Q: What does mBEEF give for AgHg2GaTe4 (I-42m) (-1.5% biaxial strain in the (001) plane)?
A: The energy relative to the unstrained cell is 2.735 meV/atom and the mean in-plane stress, positive in tension is -0.737 GPa.

Q: What does PET-OMAD-S (machine-learned potential) give for Hf3TiN2 (Amm2) (+0.5% biaxial strain in the (001) plane)?
A: The energy relative to the unstrained cell is 0.692 meV/atom and the mean in-plane stress, positive in tension is 1.679 GPa.

Q: What does SevenNet-l3i5 (machine-learned potential) give for HfNiSi3 (P2/m) (-0.8% biaxial strain in the (100) plane)?
A: The energy relative to the unstrained cell is 1.279 meV/atom and the mean in-plane stress, positive in tension is -1.709 GPa.

Q: What does DFT-r2SCAN give for Cu4Ge2TeSSe4 (Cm) (-3% biaxial strain in the (010) plane)?
A: The energy relative to the unstrained cell is 16.11 meV/atom and the mean in-plane stress, positive in tension is -3.845 GPa.

Task: estimate the BLYP result for Pb3SnSe2Te2 (P4/mmm) (+0.75% uniaxial strain along [110]).
Answer: energy relative to the unstrained cell 0.557 meV/atom and uniaxial stress, positive in tension 0.661 GPa

Q: What does DFT-PBEsol give for PbSn4S5 (R-3m) (+1.2% uniaxial strain along [0001])?
A: The energy relative to the unstrained cell is 0.565 meV/atom and the uniaxial stress, positive in tension is 0.654 GPa.

Task: estimate the r²SCAN+D3(BJ) result for In2Al5GaTe4S4 (Cm) (+3.6% biaxial strain in the (100) plane).
Answer: energy relative to the unstrained cell 19.68 meV/atom and mean in-plane stress, positive in tension 3.037 GPa

Task: estimate the PET-OMat-S (machine-learned potential) result for γ-Ge2SiN4 (-1.5% biaxial strain in the (001) plane).
Answer: energy relative to the unstrained cell 6.573 meV/atom and mean in-plane stress, positive in tension -7.532 GPa

Task: estimate the WC result for hexagonal lanthanum sesquioxide (P-3m1) (+3.6% shear strain between [0001] and [1-100]).
Answer: energy relative to the unstrained cell 4.724 meV/atom and shear stress 2.599 GPa

Q: What does DFT-r2SCAN give for LiCa2AgCl6 (R3) (+1% biaxial strain in the (0001) plane)?
A: The energy relative to the unstrained cell is 0.631 meV/atom and the mean in-plane stress, positive in tension is 0.433 GPa.

Task: estimate the PET-OMAD-S+D3(BJ) (machine-learned potential) result for Rb2SbSeCl5 (I4mm) (+2.25% shear strain between [110] and [001]).
Answer: energy relative to the unstrained cell 0.581 meV/atom and shear stress 0.291 GPa

Q: What does PET-OMat-S (machine-learned potential) give for Ni5Ge (C2/m) (+2% biaxial strain in the (100) plane)?
A: The energy relative to the unstrained cell is 8.648 meV/atom and the mean in-plane stress, positive in tension is 6.072 GPa.

Q: What does PET-OMat-S (machine-learned potential) give for Ti3NbCu2 (P4/mmm) (-1.2% biaxial strain in the (100) plane)?
A: The energy relative to the unstrained cell is 0.647 meV/atom and the mean in-plane stress, positive in tension is -0.580 GPa.

Q: What does PET-OMat-S (machine-learned potential) give for a sheet of WMoS3Se (-1% uniaxial strain in its plane, at right angles to a shortest lattice vector)?
A: The energy relative to the unstrained cell is 1.076 meV/atom and the uniaxial stress, positive in tension is -1.155 N/m.

Q: What does DFT-r2SCAN give for Ba2HfTaO6 (P4/mmm) (-2% biaxial strain in the (110) plane) (remark: doubtful)?
A: The energy relative to the unstrained cell is 14.67 meV/atom.

Q: What does PET-MAD-S 1.6 (machine-learned potential) give for Hf2Ti2MoIr3 (I-4m2) (+0.5% biaxial strain in the (001) plane)?
A: The energy relative to the unstrained cell is 0.746 meV/atom and the mean in-plane stress, positive in tension is 1.480 GPa.